Simulation summary

Crystal & Theory & Valence band offset ΔE_v (positive if lower in the substrate) [eV] & Conduction band offset ΔE_c (positive if lower in the substrate) [eV] \\
\hline
Fm-3m CeO2(111) on P63/m Si3N4(0001) & r2SCAN+rVV10 with HSE06 band edges & -1.99 & -4.30 \\